We ran r2SCAN+D3(BJ) on 3R-tantalum disulfide (at 0.5 GPa) and found that its wavenumber of the lowest-lying optical phonon at the Brillouin zone centre (negative if imaginary) is 234.1 cm^-1.
When Li4NiPdAs4 in C2/m, no. 12 (+1% biaxial strain in the (001) plane, other dimensions held) is calculated with PBEsol, the mean nearest-neighbour distance is 2.528 Å, the min. Ni–1NN distance is 2.378 Å and the longest Ni bond length in the first coordination shell is 2.771 Å.
When Ca3CdO4 in Cmmm is calculated with PBEsol, the εs is 15.8.
We ran PBE0+D3(BJ)-ATM on AlGaV2Se8 in C2, no. 5 (+0.75% biaxial strain in the (001) plane) (remark: doubtful: it includes the strain energy of another functional's geometry) and found that its E_strained − E_unstrained is 0.334 meV atom⁻¹.